{"compound": "thermal ALD, film: NiAl, starting surface: NiAl(100), Al-terminated, pulse sequence: Ni(CH2CHCH2)2, Al(C2H5)3", "system": "doses: 10 Pa for 2 s then 100 Pa for 10 s, with 5 s purges", "method": "a mean-field microkinetic model on RPBE//rev-vdW-DF2 (worse than guessing on published processes)", "remark": "this model missed its lab check; growth from the precursor alone may be false; the model has no sink for the precursor's carbon, so any that stays limits growth; no growth of NiAl, with solid C favoured; that may be false, as this functional puts deposition too far uphill; the co-reactant alone keeps depositing its own metal", "net Al growth per cycle (200 °C) [atoms/nm²]": 0.00, "net Ni growth per cycle (200 °C) [atoms/nm²]": 0.00, "net Al growth per cycle (300 °C) [atoms/nm²]": 0.00, "net Ni growth per cycle (300 °C) [atoms/nm²]": 0.00, "net Al growth per cycle (400 °C) [atoms/nm²]": 0.012, "net Ni growth per cycle (400 °C) [atoms/nm²]": 0.011}
{"compound": "elementary step SiH2Cl2* → SiH2Cl* + Cl* on NiSi(111) (Ni/Si termination, CH2CHCH2 precoverage 1.7 nm⁻²)", "system": "slab area 1.16 × 10⁻¹⁴ cm² per cell", "method": "harmonic transition-state theory on r2SCAN+rVV10//rev-vdW-DF2", "remark": "the same calculation in rev-vdW-DF2 missed its lab check on clean surfaces' barriers; the saddle is mainly another motion than the bond's breaking", "log10 of the forward rate constant in s⁻¹ (200 °C)": 11.6, "log10 of the forward rate constant in s⁻¹ (300 °C)": 11.6, "log10 of the forward rate constant in s⁻¹ (400 °C)": 11.6, "log10 of the backward rate constant in s⁻¹ (300 °C, per site at unit coverages)": -1.9}
{"compound": "α-cristobalite SiO2(101) with a single-silanol density of 4.9 nm⁻²", "system": "band of the rock of CH2 bonded to C and N (mixed with the rock of CH2 bonded to two C; the highest in wavenumber of 4 such; one mode per cell) at the reacting site after the step O-H* + SiMe3(NC4H8) → O-SiMe2(NC4H8)* + CH4, computational cell 1.6 nm² in area", "method": "PBEsol", "remark": "such values missed their lab check in r2SCAN+rVV10; the product may have lower forms", "harmonic wavenumber [cm-1]": 1061}
{"compound": "TS2 for Ge–Si bond cleavage in Ge(OH)3-SiH3 (SiGe cluster model) by aqueous NH2O⁻", "system": "3 further explicit waters, etchant at 1 mol/L, associative path; at this point: Ge-Si breaks", "method": "ωB97M-V/SMD//B3LYP-D4", "Ge-Si Wiberg bond order (bond to the leaving group)": 0.14, "intrinsic atomic orbital charge on the central Ge [e]": 1.71, "intrinsic atomic orbital charge on the leaving Si [e]": -0.27}
{"compound": "the reaction Al(CH3)3* → Al(CH3)2* + CH3* on Al-terminated Al3Ta(110) precovered with 8.6 CH3O per nm²", "system": "1.4 nm² cell", "method": "r2SCAN+rVV10//rev-vdW-DF2", "remark": "this method puts whole depositions too far uphill; an adsorbed state may be short-lived; the surface itself rearranges; the layer rearranges into a higher form than its reference, and a lower one may exist; the layer has a lower arrangement that the search missed", "reaction energy (each species adsorbed separately) [eV]": 0.42}
{"compound": "a-InGaZnO (In:Ga:Zn = 1:1:4)", "system": "O atom (bonded to 1 Ga and 3 Zn; to 1 Ga and 2 Zn without the defect; 3.11 Å from the defect) at an O vacancy holding one H (charge +1; as H on metal; the missing O was bonded to 1 In and 2 Zn; nearest metals Zn at 1.7 Å, Zn at 1.7 Å, Zn at 2.8 Å, In at 3.0 Å and In at 3.3 Å)", "method": "HSE06 on r2SCAN geometries", "remark": "such values missed their lab check; a learned potential made the glass; includes a lasting rearrangement of the glass; the sign means little, as η is near 1", "quadrupole coupling C_Q of ¹⁷O [MHz]": -2.42}
{"compound": "added Co atom in a-Hf2Si2O5N2", "system": "q = 0, cell-to-cell mean", "method": "r2SCAN", "remark": "a learned potential made the glass", "Bader charge of Co (at the transition state of migration) [e]": 0.29, "net spin moment (at the transition state of migration) [μB]": 1, "distance from Co to its nearest atom (at the transition state of migration) [Å]": 1.78, "strain energy of the glass (at the transition state of migration) [eV]": 2.09}
{"compound": "HfZrO4", "space_group": "Pc", "system": "C on O's site next to La on Zr's site, polar orthorhombic phase, Hf and Zr in alternate (001) planes, charge 0, spin 1/2, on the O site with 1 Hf and 2 Zr at a mean 2.11 Å, about C1 symmetry, nucleus: Zr with 7 O at 2.00 to 2.45 Å and 1 C at 2.18 Å, 2.18 Å from the atom with the most spin", "method": "HSE06", "remark": "the isotropic part is numerically unsure by about 3 MHz; the isotropic part lacks core polarization", "isotropic ⁹¹Zr hyperfine coupling a [MHz]": -8.59}
{"compound": "a-InZnO (In:Zn = 5:1)", "system": "O atom (bonded to 3 In and 1 Zn; 3.41 Å from the defect) at an O vacancy with one H 2.1 Å away (charge -1; as H on metal; the missing O was bonded to 3 In; the metals nearest to the vacant site are In at 1.7 Å, In at 1.8 Å, In at 2.2 Å, In at 3.6 Å and In at 3.9 Å)", "method": "r2SCAN", "remark": "not checked against measurements; a learned potential made the glass; the structure isn't a minimum in HSE06; metals trap two of the electrons, and in HSE06 such forms are almost never as stable as charge +1; without the cell's charged background, about 0.2 eV higher per unit of positive charge; with the core hole its sign may differ", "initial-state O 1s binding-energy shift (relative to its element's mean in the defect-free film) [eV]": -0.26, "initial-state O 1s binding-energy shift (relative to the same atom without the defect) [eV]": -0.30}
{"compound": "V_Si near the SiO2/Si0.5Ge0.5(001) interface (Si0.5Ge0.5 strain-relaxed)", "system": "depth in Si0.5Ge0.5 = 8.9 Å relative to interface 2, first-shell neighbours 2×Ge, 2×Si", "method": "HSE06", "remark": "one site in one model; one charge is only metastable; this method missed its lab check", "vertical level above valence band of Si0.5Ge0.5 (charge +1 to 0) [eV]": 0.08, "relaxation energy after the vertical transition (charge +1 to 0) [eV]": 0.13, "vertical level above valence band of Si0.5Ge0.5 (charge 0 to +1) [eV]": -0.17, "relaxation energy after the vertical transition (charge 0 to +1) [eV]": 0.12, "mass-weighted displacement ΔQ between the charge states (+1/0) [amu^½ Å]": 2.3}
{"compound": "niobium diffusion along the coincidence-site-lattice interface between rhodium (111) and titanium-terminated TiN(111)", "system": "periodic interface cell with 16:13 surface cells, 13.9° between the lattices, TiN strain -0.4% × -0.4%", "method": "PBEsol", "remark": "the same calculation in r2SCAN missed its lab check; an idealized interface; metastable, as the host can rebuild around the defect", "activation energy including any defect formation (along [-101]) [eV]": 3.61, "activation energy including any defect formation (along [1-21]) [eV]": 3.61, "activation energy in the easiest direction minus the bulk's [eV]": -0.42, "activation energy in the easiest direction minus the bulk's, plus the segregation energy [eV]": -0.31}
{"compound": "GaN", "system": "(V_N–In_Ga) defect complex, charge +2, spin 1/2, about Cs symmetry, nucleus: Ga with 4 N at 1.94 to 1.95 Å, 3.29 Å from the atom with the most spin, mean of 2 alike", "method": "r2SCAN on HSE06 geometries", "net spin on the atom (in its Voronoi cell) [electrons]": 0.004}
{"compound": "NH3-assisted hydrolysis of the Si–C bond in Si(OSiH3)2(OH)-CH3 (a low-k organosilicate cluster model) in aqueous solution", "system": "3 additional explicit H₂O, etchant at 1 mol L⁻¹, associative reaction path", "method": "PBE0-D3(BJ)/SMD//B3LYP-D4", "remark": "this method missed its lab check", "Gibbs energy of the reactant complex relative to the separated reactants (25 °C) [kJ/mol]": 12.9, "Gibbs energy of the first transition state relative to the separated reactants (Si-O forms and H transfer, 25 °C) [kJ/mol]": 68.1, "Gibbs energy of the intermediate relative to the separated reactants (adduct, 25 °C) [kJ/mol]": 60.0, "Gibbs energy of the second transition state relative to the separated reactants (Si-C breaks and H transfer, 25 °C) [kJ/mol]": 159.2, "Gibbs energy of the product complex relative to the separated reactants (25 °C) [kJ/mol]": -72.1}
{"compound": "diamond cubic Si", "space_group": "Fd-3m", "system": "Au on Si's site next to C on Si's site, in its lowest form at each charge", "method": "r2SCAN", "lowest principal value of the elastic dipole (positive if it expands the crystal) (charge 0) [eV]": -22.2, "middle principal value of the elastic dipole (positive if it expands the crystal) (charge 0) [eV]": -14.8, "highest principal value of the elastic dipole (positive if it expands the crystal) (charge 0) [eV]": -2.6}
{"compound": "H interstitial in 3:1:2 (In:Si:Zn) amorphous In-Si-Zn oxide", "system": "electron chemical potential at the CBM, ½H2 as the reservoir", "method": "HSE06", "remark": "a learned potential made the glass; not checked against measurements", "standard deviation over sites of the formation energy (charge +1) [eV]": 0.30, "standard deviation over sites of the formation energy (charge -1, counting only the hydride at -1) [eV]": 0.41}
{"compound": "Si–Br bond scission by HF2⁻(aq) in the Si(SiH3)3–Br cluster representing a halogen-etched Si surface", "system": "6 additional explicit H₂O, etchant at 1 mol L⁻¹, associative reaction path", "method": "ωB97M-V/SMD//B3LYP-D4", "remark": "this method missed its lab check", "electronic energy of the reactant complex relative to the separated reactants [kJ/mol]": -38.2, "electronic energy of the first transition state relative to the separated reactants (Si-F forms) [kJ/mol]": -37.9, "electronic energy of the intermediate relative to the separated reactants (adduct) [kJ/mol]": -69.8, "electronic energy of the product complex relative to the separated reactants [kJ/mol]": -61.0}